When Si (Fd-3m) with As on 3.12% of the Si sites (1.5×10²¹ cm⁻³) (periodic array of neutral dopants, at the undoped r2SCAN lattice, no spin-orbit coupling) is calculated with LAK on r2SCAN geometries (remark: not checked against measurements), the dopant scattering potential for electrons (rms matrix element times cell volume, between states 1.15 Å⁻¹ apart and 0.13 eV from the band edge) is 37 eV Å³.

When rhombohedral InGaZnO₄ (R3m) with Ge substituting for 25% of the Zn (3.1×10²¹ dopants per cm³) (Ga and Zn on separate crystal planes, periodically arranged neutral dopants, cell fixed to the undoped r2SCAN one, spin-orbit interaction omitted) is calculated with LAK on r2SCAN geometries (remark: not checked against measurements), the calculated band gap of the undoped host is 1.981 eV.

We ran HSE06 on r2SCAN geometries on an In atom (bonded to 6 O; 3.03 Å from the defect) at interstitial H (charge -1; as a hydroxyl; nearest metals Zn at 2.4 Å, Ga at 2.9 Å, In at 2.9 Å, In at 2.9 Å and In at 3.0 Å) in amorphous InGaZnO_x (In/Ga/Zn molar ratio 2/1/1) (remark: such values missed their lab check, which had only other elements; a learned potential made the glass; it may ionize in a larger cell; metals trap two of the electrons, and in HSE06 such forms are almost never as stable as charge +1) and found that its quadrupole coupling C_Q of ¹¹⁵In is 209 MHz.

When one Au atom on free-standing graphene with a hexavacancy (one ring removed) is calculated with r2SCAN+rVV10 (remark: this method missed its lab check), the binding energy (at its deepest site, against the free atom, positive if bound) is 5.77 eV, the energy relative to bulk Au (at its deepest site) is -1.96 eV and the energy relative to an adatom on the pristine sheet (at its deepest site) is -5.27 eV.

We ran r2SCAN+rVV10 on the reaction AsH3 → AsH2* + H* (with the H going to the surface's O, opening one of the surface's Si-O bonds) on amorphous SiO2 with 4.1 OH per nm² (1.45 nm² cell) (remark: one patch of a glass that a learned potential made; the slab has a lower form) and found that its H-O distance at the transition state (a bond that the reaction forms) is 1.08 Å, its As-Si distance at the transition state (a bond that the reaction forms) is 2.87 Å, its As-H distance at the transition state (a bond that the reaction breaks) is 2.02 Å, its O-Si distance at the transition state (a bond that the reaction breaks) is 1.78 Å, its lower bound on the transition state's imaginary frequency is 531 cm-1 and its zero-point correction to the transition-state energy (relative to the separated reactants) is -0.02 eV.

We ran r2SCAN with semicore states on a Zn atom (bonded to 4 O at 1.94 to 2.00 Å) in amorphous InGaZnO_x (In/Ga/Zn molar ratio 3/1/2) (quenched, defect-free, sample ID 4) (remark: such values missed their lab check; a learned potential made the glass) and found that its quadrupole coupling C_Q of ⁶⁷Zn is 22.1 MHz.

We ran PBEsol on HSE06 geometries on Al on Ti's site in tetragonal SrTiO3 [I4/mcm] (charge 0, spin 1/2, about C1 symmetry, nucleus: O with 1 Al at 1.90 Å, 1 Ti at 1.96 Å and 4 Sr at 2.75 to 2.78 Å, 2.61 Å from the atom with the most spin) (remark: this charge is never the stable one; some of the distortion may be the host's own) and found that its isotropic ¹⁷O hyperfine coupling a is -7.62 MHz, its axial ¹⁷O hyperfine coupling b (A∥ = a + 2b) is -17.1 MHz and its net spin on the atom (in its Voronoi cell) is 0.111 electrons.

When gaseous B(OiPr) (name: isopropoxoboron) is calculated with binary-encounter-Bethe (BEB) theory on Hartree-Fock orbitals with an ωB97M-V threshold (remark: not checked against measurements), the electron-impact ionization rate coefficient (Maxwellian electrons, kT = 2 eV) is 2.9e-16 m³/s, the electron-impact ionization rate coefficient (Maxwellian electrons, kT = 3 eV) is 2.1e-15 m³/s, the electron-impact ionization rate coefficient (Maxwellian electrons, kT = 5 eV) is 1.3e-14 m³/s and the electron-impact ionization rate coefficient (Maxwellian electrons, kT = 10 eV) is 6.8e-14 m³/s.

We ran ωB97M-V/SMD//B3LYP-D4 on the aqueous cleavage of the Si-O bond of Si(OH)2F-OSi(OH)3 (a cluster model of SiO2) by F⁻ (3 further explicit waters, etchant at 1 mol/L, associative path) (remark: this method missed its lab check) and found that its Gibbs energy of the reactant complex relative to the separated reactants (25 °C) is -7.0 kJ/mol, its Gibbs energy of the first transition state relative to the separated reactants (Si-F forms, 25 °C) is 8.4 kJ/mol, its Gibbs energy of the intermediate relative to the separated reactants (adduct, 25 °C) is -13.2 kJ/mol, its Gibbs energy of the second transition state relative to the separated reactants (Si-O breaks, 25 °C) is 52.2 kJ/mol and its Gibbs energy of the product complex relative to the separated reactants (25 °C) is -1.6 kJ/mol.

When (dimethylamino)dimethyl(octyl)silane adsorbed on amorphous Si₃N₄ surface with 4.3 NH₂ nm⁻² and 4.3 NH nm⁻² (slab cell with a surface area of 2.33 nm²) is calculated with rev-vdW-DF2//r2SCAN+rVV10 (remark: not checked against measurements; one patch of a glass that a learned potential made; the slab has a lower form), the molecular adsorption energy (negative if bound) is -0.96 eV.

We ran r2SCAN on r2SCAN+rVV10 geometries on a surface Co atom (bonded to 7 Si, and to Ta of the adsorbate; 0.2 Å below the adsorbate-free surface's top heavy atom) beside reacted Ta(NMe2)5 (split into C8H24N4Ta (on Co and Si) and C2H6N (on Si)) on Si-terminated bare CoSi₂(111) surface (outermost trilayer Si-Co-Si) (adsorbed at a surface density of 0.91 × 10¹⁴ per cm²) (remark: other products may be lower) and found that its Bader charge of Co (ground state) is -1.12 e and its Bader charge of Co (with the core hole, counting its charge) is -0.84 e.

We ran optB88-vdW//rev-vdW-DF2 on *CH₃NC(CH₃)NCH → *CH₃NC(CH₃)N + *CH on the Al-terminated (100) facet of RuAl (remark: the same calculation in rev-vdW-DF2 missed its lab check) and found that its activation barrier from the adsorbed reactant is 0.97 eV.

We ran RPBE//rev-vdW-DF2 on the reaction Rh(CH2CHCH2)(CO)2(g) + 5/2 HCHO(g) → Rh(s) + CH3CHCH2(g) + 9/2 CO(g) + 2 H2(g) (remark: this method missed its lab check, putting depositions too far uphill) and found that its electronic reaction energy is 1.63 eV, its reaction free energy with each gas at 1 bar (200 °C) is -1.35 eV, its reaction free energy with each gas at 1 bar (300 °C) is -1.88 eV and its reaction free energy with each gas at 1 bar (400 °C) is -2.41 eV.

When the recoil ejection of SiH from the surface of Si(100)-(2×1), with one NH2 and one H on each dimer, and every NH2 on the same side of the row (9.659 eV of recoil energy imparted along the outward normal to the entire SiH moiety, attached via 3 Si–Si bonds with its Si lying 2.28 Å beneath the topmost atom, 1.18 nm² simulation cell, 0 K, single run) is calculated with r2SCAN molecular dynamics, the greatest force pulling the SiH back is 5.01 eV/Å, the rise of the SiH at the greatest force is 1.14 Å, the angle of its flight from the normal (as the SiH comes clear) is 46 degrees, the kinetic energy of its lateral motion (as the SiH comes clear) is 0.41 eV, the kinetic energy of its rotation and vibration (as the SiH comes clear) is 0.18 eV and the kinetic energy of the slab (as the SiH comes clear) is 0.98 eV.

We ran rev-vdW-DF2 on the loss of one H atom from adsorbed CH₃CH₂OH to the Co(0001) surface, leaving CH₃CH₂O* and H* and found that its O-H distance in the transition state (breaking bond) is 1.24 Å, its magnitude of the transition state's imaginary frequency (rigid slab) is 1157 cm-1, its net Bader charge on the adsorbate in the transition state is -0.30 e and its zero-point correction to the forward barrier is -0.19 eV.

When a Ga atom (bonded to 4 O at 1.81 to 1.88 Å) in a-InGaZnO₄ at a low density of 4.75 g/cm³ (quenched, defect-free, sample ID 2) is calculated with HSE06 on r2SCAN geometries (remark: such values missed their lab check; a learned potential made the glass), the quadrupole coupling C_Q of ⁷¹Ga is -18.5 MHz.

When CaNi₂P₂ [I4/mmm, tetragonal] (after r2SCAN structural relaxation) is calculated with LAK + Boltzmann transport with a constant mean free path (remark: not checked against measurements), the transverse orbital magnetoresistance Δρ/ρ (averaged over three axes, with field times mean free path at 100 T nm) is 0.34 %, the transverse orbital magnetoresistance Δρ/ρ (averaged over three axes, with field times mean free path at 1000 T nm) is 16 %, the longitudinal orbital magnetoresistance Δρ/ρ (averaged over three axes, with field times mean free path at 100 T nm) is 0.17 % and the longitudinal orbital magnetoresistance Δρ/ρ (averaged over three axes, with field times mean free path at 1000 T nm) is 9.7 %.

We ran HSE06 + one-dimensional multiphonon theory on a N atom occupying an O lattice site (N_O) in wurtzite zinc(II) oxide (N↑ − N↓ equivalent to 2 μB at q = +1 and 1 μB at q = 0) (remark: one charge is never the lowest (negative U); near or past the s-wave limit, so it only shows fast capture; such values missed their lab check badly, and real capture can be far faster) and found that its direct multiphonon capture cross-section at 300 K (hole capture at charge 0) is 2.4e-14 cm², its direct multiphonon capture cross-section at 150 K (hole capture at charge 0) is 3.2e-14 cm², its direct multiphonon capture cross-section at 450 K (hole capture at charge 0) is 2e-14 cm², its direct multiphonon capture coefficient at 300 K (hole capture at charge 0) is 2.1e-07 cm³/s and its activation energy of the capture cross-section near 300 K (hole capture at charge 0) is -0.01 eV.

We ran LAK on r2SCAN geometries on an In atom (bonded to 5 O at 2.05 to 2.16 Å) in amorphous InGaZnO_x (In/Ga/Zn molar ratio 10/1/1) (quenched, defect-free, sample ID 1) (remark: such values missed their lab check, which had only other elements; a learned potential made the glass) and found that its quadrupole coupling C_Q of ¹¹⁵In is -201 MHz.

When the reaction RuO4 → RuO3* + O* at a full inhibitor layer of benzenethiol (bound by PhSH → C6H5S* + ½ H2; 5.4 per nm²), less one molecule per cell, on clean Cu(111) (at a gas pressure of 10 Pa, in a 1.48 nm² simulation cell) is calculated with transition-state theory on r2SCAN+rVV10 (remark: not checked against measurements; from a constrained structure, not a true saddle; the adsorbed precursor is ionized, so this holds only at about one per cell; the inhibitors move aside, over an unknown barrier; the top may be a constrained point on the way into the layer; with estimated vibrations), the log10 of the net rate per site in s⁻¹, ignoring competing reactions (150 °C) is 0.4, the log10 of the net rate per site in s⁻¹, ignoring competing reactions (250 °C) is 0.4 and the log10 of the net rate per site in s⁻¹, ignoring competing reactions (350 °C) is 0.5.

When TiCl₄ adsorbed on OH-terminated 4H-SiC(0001), with one OH on each top Si atom (molecularly adsorbed at 1.02 per nm²) is calculated with ωB97M-V//r2SCAN+rVV10 (remark: not checked against measurements; an idealized termination), the adsorption energy (negative if bound) is -0.44 eV.

When bis(ethylcyclopentadienyl)ruthenium adsorbed on a full inhibitor layer of butanethiol (bound by BuSH + OH* → C4H9S* + H2O; 3.3 per nm²) on amorphous HfO₂ with 6.7×10¹⁴ OH/cm² (slab cell with a surface area of 1.19 nm²) is calculated with optB88-vdW//r2SCAN+rVV10 (remark: not checked against measurements; one patch of a glass that a learned potential made), the molecular adsorption energy (negative if bound) is -1.03 eV.

When e + RuF₅ → F + RuF₄+ + 2e (dissociative ionization, gas phase) is calculated with r2SCAN-D4//ωB97X-D3(BJ) (remark: not checked against measurements; a ground state's spin is unsure), the thermochemical threshold energy at 0 K is 14.44 eV.

We ran ωB97M-V//ωB97X-D3(BJ) on the gas-phase dissociation Ge(OMe)⁻ → Ge + OCH3⁻ (remark: not checked against measurements; an atom's spin-orbit lowering may be too small) and found that its dissociation energy at 0 K is 2.77 eV.